Calculations on Sn₃SiGe (R3m, rhombohedral) with GFN1-xTB (tight binding) (remark: doubtful: it includes the strain energy of another functional's geometry) yield a formation energy referenced to the R3m phases of Sn₃Ge₂ and Sn₃Si₂ of -48.43 meV/atom.